First-principles data

Q: What does rev-vdW-DF2 give for Ir(C2H4)Cp adsorbed on Ir(100) (remark: an adsorbate's ring lies on the surface, and has nearly left its metal)?
A: The shortest adsorbate-surface Ir-Ir bond length is 2.55 Å, the shortest adsorbate-to-substrate C–Ir bond distance is 2.12 Å, the r_max(Ir–C), adsorbate-internal bonds is 2.17 Å and the r_max(C–C), adsorbate-internal bonds is 1.51 Å.

Q: What does rev-vdW-DF2 give for IrCl(CO)3* on Si-terminated IrSi(011) (b < a < c) at a preadsorbed Ir coverage of 19.1 nm⁻² (cell cross-section 1.57 nm^2) (remark: an adsorbed state may be short-lived; it may split as it lands)?
A: The shortest adsorbate-surface Ir-Ir bond length is 2.71 Å, the shortest adsorbate-to-substrate C–Ir bond distance is 1.95 Å, the shortest adsorbate-to-substrate Cl–Ir bond distance is 2.30 Å, the r_max(Ir–C), adsorbate-internal bonds is 2.08 Å, the r_max(C–O), adsorbate-internal bonds is 1.19 Å and the length of the Ir–Cl bond in the adsorbed state is 2.51 Å.